crystal & system & functional & remark & result \\
\hline
bare Si(100) in the p(2×2) buckled-dimer reconstruction & Cl atom (bonded to Si; one of 2 alike) of intact adsorbed SiCl2, adsorption density 0.85 nm⁻² & r²SCAN+rVV10 & at best metastable, as a reacted form is lower & bond length Cl-Si 2.05 Å; height above the adsorbate-free surface's top heavy atom 2.8 Å \\
bare Al(111) & Cl atom (in ClH2Si; bonded to Si, and to Al of the surface) of reacted SiH2Cl2 (split into ClH2Si (on Al) and Cl (on Al)), coverage 0.91 per nm² & r²SCAN+rVV10 & other products may be lower & bond length Cl-Si 2.23 Å; bond length Cl-Al (to the surface) 2.53 Å; height above the adsorbate-free surface's top heavy atom 2.7 Å \\
(2×2)-O_fcc/Ir(111) at θ_O = 0.25 & Cl atom (bonded to Si) of intact adsorbed SiHCl3, adsorption density 0.98 nm⁻² & r²SCAN+rVV10 & partly dissociated, with a bond stretched by over 18%; at best metastable, as a reacted form is lower & bond length Cl-Si 2.12 Å; height above the adsorbate-free surface's top heavy atom 1.9 Å \\
pristine (010) facet of Pnma NiSi (smallest lattice constant b) & Cl atom (bonded to Si of the surface) of reacted SiMe2Cl2 (split into C2H6ClSi (on Ni and Si) and Cl (on Si)), adsorption density 0.89 nm⁻² & r²SCAN+rVV10 & the thin slab distorts; the surface is metastable, as it has a lower form; other products may be lower & bond length Cl-Si (to the surface) 2.11 Å; height above the adsorbate-free surface's top heavy atom 2.0 Å \\